Calculated properties

## CoPdNi₄ (P2/m, #10)
r²SCAN+rVV10 results
remark: doubtful: the cells may be in different spin or electronic states, so their differences needn't come from the stated change
density of states within about 0.4 eV of the Fermi energy: 1.069 states/eV per atom
spin polarization near EF: -75.75 %
highest spin magnetic moment among all atomic sites: 2.125 μ_B

## Sr₄GeS₅ (I4, #79), at 2 GPa
HSE06 hybrid DFT results
unit-cell parameter a: 9.283 angstrom
unit cell dimension c: 5.922 angstrom
density: 3.797 g/cc
mean NN distance: 2.793 angstrom
shortest S–neighbor distance in the first coordination shell: 2.363 angstrom
maximum distance from S to its first-shell neighbors: 3.013 angstrom

## TlPN₂ (Fd-3m, #227)
DFT (PBEsol) results
isotropic shear modulus μ (Hill approximation): 101.4 GPa
VRH-averaged elastic modulus E: 257.5 GPa
elastic stiffness constant C11: 265.6 GPa
elastic stiffness constant C12: 146.0 GPa
elastic stiffness constant C44: 144.5 GPa

## Y₃CoNi₂ (P4/mmm, #123)
HSE06 hybrid DFT results
remark: without LO-TO splitting
top zone-centre optical mode: 172 cm-1